DFT results

RPBE on rescaled r2SCAN geometries run on CuAl2 (copper dialuminide) (I4/mcm, #140), C_i-F_i defect pair, theta-phase crystal structure, 96 atomic sites per supercell (remark: not checked against measurements; the interaction reaches far, so further shells and periodic images may matter) finished: binding energy (of the most stable configuration found, positive if they attract) = 0.210 eV
RPBE on rescaled r2SCAN geometries run on Ru (P63/mmc), C-Cl pair (interstitial C and Cl off-centre on a vacant Ru site), 96-site supercell, 2.46 Å apart, sharing no host neighbours, C beside 5 Ru, Cl beside 3 Ru (remark: not checked against measurements; may include binding to the vacancy beside Cl; the interaction reaches far, so further shells and periodic images may matter) finished: binding energy (positive if they attract) = 0.479 eV
RPBE on rescaled r2SCAN geometries run on Cu (copper) (Fm-3m, #225), Co_Cu–S_Cu defect pair, cell with 108 lattice sites, actual separation 2.36 Å, nominal site separation 2.53 Å, 4 mutual host neighbours (remark: the same calculation in r2SCAN missed its lab check on indium's pairs in Cu and Ag) finished: binding energy (positive if they attract) = 0.130 eV
DFT (r2SCAN) run on Mo (molybdenum) (Im-3m, #229), interstitial H paired with Al substituting for Mo, 108-atom host supercell (remark: not checked against measurements) finished: binding energy (of the most stable configuration found, positive if they attract) = 0.103 eV